First-principles data

Q: What does r²SCAN give for Br bound to the N vacancy in HfN (hafnium mononitride) [#225] (Br coordinated by 6 Hf and 12 N) (remark: rough, from a coarse k-mesh)?
A: The relaxation volume is 16.1 Å^3.

Task: estimate the DD-r²SCAN result for a Te–Au defect pair (Te_Si–Au_Si) in diamond cubic silicon [#227] (global-minimum configuration found for each charge state) (remark: the spin is unsure).
Answer: Ω_rel for q = +1 with E_F at the valence-band maximum 16.0 Å^3, defect relaxation volume in charge state +1 at E_F = E_CBM 13.3 Å^3, minimum dE_f/dε over defect orientations for biaxial tensile strain in the (001) plane, q = +1, E_F at the VBM -216 meV/%, largest (most positive) strain derivative of the formation energy among defect orientations, (001) biaxial tension, charge state +1, Fermi level at the valence band maximum -80 meV/%, rate of change of the formation energy with uniaxial-stress tensile strain along [110], q = +1, Fermi energy at the valence band edge, lowest value over orientations -136 meV/% and max ∂E_form/∂ε for [110] uniaxial stress, tension positive, maximum taken over orientations, charge state q = +1, ε_F = VBM 16 meV/%

Q: What does DD-r²SCAN give for C on Si's site next to Ti on Si's site in 4H-SiC [P63mc] (in its lowest form at each charge) (remark: not checked against measurements)?
A: The Ω_rel at q = 0 is -4.8 Å^3, the dE_f/dε for biaxial strain in the (001) plane, tension positive, q = 0 is 77 meV/%, the strain derivative of the defect formation energy for uniaxial stress along [100] (tensile strain positive), charge state 0, minimum over defect orientations is 1 meV/% and the highest slope of formation energy vs. tensile strain among defect orientations, uniaxial stress along [100], charge 0 is 48 meV/%.

Q: What does DD-r²SCAN give for a substitutional Cr impurity at the Ga site (Cr_Ga) in zinc-blende gallium(III) arsenide [#216] (global-minimum configuration found for each charge state)?
A: The Ω_rel for q = -1 with E_F at the valence-band maximum is 3.5 Å^3, the defect relaxation volume in charge state -1 at E_F = E_CBM is -14.7 Å^3, the minimum dE_f/dε over defect orientations for biaxial tensile strain in the (001) plane, q = -1, E_F at the VBM is -80 meV/%, the largest (most positive) strain derivative of the formation energy among defect orientations, (001) biaxial tension, charge state -1, Fermi level at the valence band maximum is 12 meV/%, the rate of change of the formation energy with uniaxial-stress tensile strain along [110], q = -1, Fermi energy at the valence band edge, lowest value over orientations is -39 meV/% and the max ∂E_form/∂ε for [110] uniaxial stress, tension positive, maximum taken over orientations, charge state q = -1, ε_F = VBM is 6 meV/%.